DFT results

We ran SCAN on ZrGeO4 (P4/nbm) (remark: doubtful: it includes the strain energy of another functional's geometry) and found that its energy of mixing from GeO2 and ZrO2 in the Pbcn structure is -6.135 meV/atom.